DFT results

formula, symmetry, system, theory, remark, result
low quartz (SiO2), -, "P-on-O substitution, net spin 1 μB at charge +4 and 0 μB at charge +3, in a metastable form at charge +4", HISS, it has rearranged away from the named sites; one charge is never the lowest (negative U); an unsure charge correction; one vibration describes it poorly; such values missed their lab check, "Huang Rhys factor (charge +4, from the geometry of charge +3) 50; effective phonon energy (charge +4, along the +4/+3 configuration coordinate) 44 meV; Huang Rhys factor (charge +3, from the geometry of charge +4) 78; effective phonon energy (charge +3, along the +4/+3 configuration coordinate) 33 meV; emission width at 0 K (electron capture at charge +4) 0.48 eV"
monoclinic HfO2, P21/c, "interstitial Ag atom, net spin 1 μB at charge +2 and 0 μB at charge +1", HSE06, one vibration describes it poorly; such values missed their lab check, "Huang Rhys factor (charge +2, from the geometry of charge +1) 86; effective phonon energy (charge +2, along the +2/+1 configuration coordinate) 13 meV; Huang Rhys factor (charge +1, from the geometry of charge +2) 82; effective phonon energy (charge +1, along the +2/+1 configuration coordinate) 15 meV; emission width at 0 K (electron capture at charge +2) 0.40 eV"